Computed values

r2SCAN ΔSCF on r2SCAN+rVV10 geometries predicts that a C atom (bonded to 4 C) of intact adsorbed tBuCOOH on Mo(110), with half a layer of O in threefold hollows (2×1) (coverage 0.89 per nm²) (remark: not checked against measurements) has an initial-state part of the C 1s shift (relative to C bonded to 4 C in gaseous tBuCOOH, after adding the adsorbate-free surface's work function) of 1.22 eV.
r2SCAN ΔSCF on r2SCAN+rVV10 geometries gives a C atom (bonded to 3 H and N; one of 2 alike) of intact adsorbed 1,3-dimethylimidazol-2-ylidene on ruthenium (0001) bearing a complete H adlayer in the fcc positions (adsorbed at an areal density of 0.99/nm²) (remark: not checked against measurements; at best metastable, as a reacted form is lower) an initial-state part of the C 1s shift (relative to C bonded to 3 H and N in gaseous IMe, after adding the adsorbate-free surface's work function) of 1.49 eV.
r2SCAN ΔSCF on r2SCAN+rVV10 geometries gives a C atom (in CO; bonded to O, and to 2 Si of the surface) of reacted CO (inserted into a surface Si-Si bond) on Si(100)-2×1 surface saturated with H–Si–Si–OH dimers, all oriented the same way within a row (adsorbed at an areal density of 0.85/nm²) (remark: not checked against measurements; other products may be lower) a C 1s binding-energy shift excluding final-state relaxation, relative to C bound to O in gaseous CO of -0.85 eV.
r2SCAN ΔSCF on r2SCAN+rVV10 geometries predicts that a C atom (bonded to 2 H, N and C; one of 3 alike) of intact adsorbed NEt3 on pristine TiN (100) facet (adsorbed at an areal density of 0.86/nm²) (remark: not checked against measurements) has an initial-state part of the C 1s shift (relative to C bonded to 2 H, N and C in gaseous NEt3, after adding the adsorbate-free surface's work function) of 0.76 eV.